First-principles data

GeSi$_{11}$ (space group C222) / LDA / density of states N(E) averaged over approximately E$_{F}$ ± 0.4 eV: 0.358 states/eV per atom
MoGe2 (space group Pnma), +3% uniaxial strain along [001], other dimensions held / r2SCAN+rVV10 / density of states N(E) averaged over approximately E$_{F}$ ± 0.4 eV: 0.138 states/eV per atom
AuSb2GaTe5 (space group P-3m1) / rVV10 / density of states N(E) averaged over approximately E$_{F}$ ± 0.4 eV: 0.483 states/eV per atom
MnPd$_{5}$Ni$_{6}$ (space group P4/mmm) / MS2 / density of states N(E) averaged over approximately E$_{F}$ ± 0.4 eV: 0.867 states/eV per atom / spin polarization near the Fermi level: -49.34 % / maximum spin magnetic moment on a single atom: 3.551 μB